Simulation summary

An O atom (in C4H10AlO4; bonded to O and C) of the adsorbed product of the step O-AlMe(OiPr)* + O3 → O-AlMe(OCMe2-OOOH)* (earlier: AlMe2(OiPr) monomer binds at O-H and loses Me as CH4) on hydroxylated α-Al2O3(0001) slab carrying 15.3 bridging OH groups per square nanometer of surface (surface concentration Γ = 0.73 nm⁻²) was studied in PBEsol ΔSCF on r2SCAN+rVV10 geometries (remark: not checked against measurements; the product may have lower forms; less sure, as electrons probably drifted into a level that the hole pulls down), where its core-level O 1s binding-energy shift (relative to O bonded to O in gaseous O3) equals -4.24 eV.
Within HSE06 ΔSCF, an O atom (bonded to 2 Si at 1.70 to 1.73 Å and 1 Zr at 2.27 Å; 3.7 Å from the defect's centre; 0.1 Å into the amorphous Hf0.5Zr0.5O2 from the interface) at an O vacancy (charge +2; 3.1 Å into the amorphous SiO2 from the interface) in a stack of amorphous Hf0.5Zr0.5O2 on an amorphous SiO2 substrate (remark: atoms' shifts narrowly missed their lab check; one small model of the interface; includes a wider rearrangement of the stack) is found to have a core-level O 1s binding-energy shift (relative to the mean line inside the amorphous Hf0.5Zr0.5O2 without the defect) of 2.71 eV.
An O atom (bonded to 2 Al at 1.84 to 1.96 Å and 1 In at 2.21 Å; 2.0 Å from the defect's centre; 0.5 Å into the amorphous Al2O3 from the interface) at an O vacancy (charge 0; 0.1 Å into the amorphous Al2O3 from the interface) in a stack of amorphous Al2O3 on bixbyite In2O3(001) was studied in r2SCAN ΔSCF on HSE06 geometries (remark: atoms' shifts narrowly missed their lab check; one small model of the interface; includes a wider rearrangement of the stack), where its core-level O 1s binding-energy shift (relative to the same atom without the defect) equals 0.80 eV.
An O atom (bonded to 2 Si at 1.61 Å with an angle of 149°; 4.4 Å from the defect's centre; 3.8 Å into the amorphous SiO2 from the interface) at a Si dangling bond (backed by two N and one O) with added O (charge -1; 0.1 Å into the amorphous Si3N4 from the interface) in a stack of Si3N4 with an overlayer of SiO2 was studied in HSE06 ΔSCF (remark: atoms' shifts narrowly missed their lab check; one small model of the interface; a lower structure may be missing), where its core-level O 1s binding-energy shift (relative to the same atom without the defect) equals -0.43 eV.
A pair made of a beryllium-on-aluminum substitution and an oxygen-on-nitrogen substitution in aluminum nitride (charge 0, atom: O with 3 Al at 1.84 to 1.86 Å, part of the defect) was studied in HSE06 ΔSCF on r2SCAN geometries (remark: such values missed their lab check), where its core-level O 1s binding-energy shift (relative to O on N's site at charge +1) equals -1.47 eV.
Within LAK ΔSCF on r2SCAN geometries, an O atom (neighbours In at 2.08 Å (which has 5 O), In at 2.16 Å (5 O), In at 2.23 Å (5 O), In at 2.24 Å (4 O); 2.61 Å from the defect) at an O vacancy (charge 0; the missing O was bonded to 4 In; nearest metals In at 1.7 Å, In at 2.0 Å, In at 2.3 Å, In at 2.7 Å and In at 3.4 Å) in glassy In2O3 (remark: not checked against measurements; a learned potential made the glass) is found to have a core-level O 1s binding-energy shift (relative to its element's mean in the defect-free film) of 0.53 eV.
An O atom (neighbours Ga at 1.81 Å (which has 4 O), Zn at 1.87 Å (4 O), Zn at 2.07 Å (5 O); 2.63 Å from the defect) at an O vacancy (charge +2; the missing O was bonded to 2 Ga and 2 Zn; nearest metals Ga at 2.2 Å, Zn at 2.4 Å, Zn at 2.5 Å, Ga at 2.6 Å and Ga at 3.2 Å) in non-crystalline Ga-Zn oxide of metal composition Ga:Zn = 1:1 was studied in LAK ΔSCF on r2SCAN geometries (remark: not checked against measurements; a learned potential made the glass; without the cell's charged background, about 0.2 eV higher per unit of positive charge), where its core-level O 1s binding-energy shift (relative to its element's mean in the defect-free film) equals -0.26 eV.
An O atom (neighbours Zn at 2.01 Å (which has 4 O), Zn at 2.01 Å (4 O), Zn at 2.02 Å (4 O), Zn at 2.06 Å (4 O)) in non-crystalline Ga-Zn oxide of metal composition Ga:Zn = 1:5 (defect-free, melt-quenched sample 4) was studied in r2SCAN ΔSCF (remark: not checked against measurements; a learned potential made the glass), where its core-level O 1s binding-energy shift (relative to its element's mean in the defect-free film) equals 0.12 eV.
Within LAK ΔSCF on r2SCAN geometries, an O atom (bonded to 3 Al at 1.73 to 1.82 Å; 2.7 Å from the defect's centre; 3.8 Å into the amorphous Al2O3 from the electrode's outer plane) at interstitial O (1.9 Å into the amorphous Al2O3 from the electrode's outer plane) in a stack of amorphous Al2O3 between TiN(001) electrodes (remark: atoms' shifts narrowly missed their lab check; one small model of the interface; the stack has a lower, rebuilt form; includes a wider rearrangement of the stack) is found to have a core-level O 1s binding-energy shift (relative to the same atom without the defect) of -0.42 eV.
Within HSE06 ΔSCF, an O atom (bonded to 2 Ga at 1.83 to 1.87 Å and 1 Zn at 2.04 Å; 2.1 Å from the defect's centre; 2.2 Å into the amorphous InGaZnO4 from the interface) at an O vacancy (charge +2; 3.9 Å into the amorphous InGaZnO4 from the interface) in a stack of amorphous Al2O3 on amorphous InGaZnO4 (remark: atoms' shifts narrowly missed their lab check; one small model of the interface; includes a wider rearrangement of the stack; an unsure alignment) is found to have a core-level O 1s binding-energy shift (relative to the mean line inside the amorphous InGaZnO4 without the defect) of 0.99 eV.
Within LAK ΔSCF on r2SCAN geometries, an O atom (bonded to 4 Hf at 2.08 to 2.50 Å; 2.6 Å from the defect's centre; 3.7 Å into the amorphous HfO2 from the electrode's outer plane) at interstitial O (1.4 Å outside the electrode's outer plane) in a stack of amorphous HfO2 film with W(110) top and bottom electrodes and 6.2 × 10¹⁴ cm⁻² of extra oxygen (remark: atoms' shifts narrowly missed their lab check; one small model of the interface; the stack has a lower, rebuilt form; the shift's zero is unsure by a few tenths of an eV) is found to have a core-level O 1s binding-energy shift (relative to the mean line 3 to 5.5 Å from the metal in the amorphous HfO2 without the defect) of 0.24 eV.
Within PBEsol ΔSCF on HSE06 geometries, an O atom (bonded to 1 Al at 1.77 Å, 1 Zn at 1.94 Å and 1 In at 2.14 Å; 2.5 Å from the defect's centre; 1.8 Å into the amorphous InGa3Zn2O8 from the interface) at N on O's site with added H (charge 0; 1.0 Å into the amorphous InGa3Zn2O8 from the interface) in a stack of amorphous Al2O3 on amorphous InGa3Zn2O8 (remark: atoms' shifts narrowly missed their lab check; one small model of the interface) is found to have a core-level O 1s binding-energy shift (relative to the mean line inside the amorphous InGa3Zn2O8 without the defect) of -0.63 eV, an initial-state part of the O 1s shift (relative to the mean line inside the amorphous InGa3Zn2O8 without the defect) of -0.84 eV and a final-state (screening) part of the O 1s shift (relative to the mean line inside the amorphous InGa3Zn2O8 without the defect) of 0.21 eV.